[DFT (PBEsol)] BaSe₄Sn₂Sr (P2/m, monoclinic): Hill shear modulus = 25.23 GPa, Hill Young's modulus EH = 64.42 GPa, polycrystalline Poisson's ratio ν (Hill average) = 0.277, longitudinal sound speed in the polycrystalline material = 3.877 km/s, transverse sound velocity vt of the polycrystalline aggregate = 2.155 km/s
[PET-MAD-S 1.6+D3(BJ) (machine-learned potential)] CaFH₂Rb (P4/mmm, tetragonal): Hill shear modulus = 26.37 GPa, Hill Young's modulus EH = 62.35 GPa, C11 = 65.78 GPa, C12 = 3.88 GPa, C13 = 12.21 GPa, C33 = 121.8 GPa
[PET-OMat-S (machine-learned potential)] Al₂La₂NiZn₃ (P3m1, trigonal): Hill shear modulus = 31.93 GPa, Hill Young's modulus EH = 82.49 GPa, C11 = 124.2 GPa, C12 = 49.48 GPa, C13 = 48.40 GPa, C33 = 73.64 GPa
[MACE-MPA-0 (machine-learned potential)] CdPb₂Se₂Te (P3m1, trigonal): Hill shear modulus = 16.34 GPa, Hill Young's modulus EH = 43.42 GPa, C11 = 63.32 GPa, C12 = 34.46 GPa, C13 = 31.25 GPa, C33 = 60.39 GPa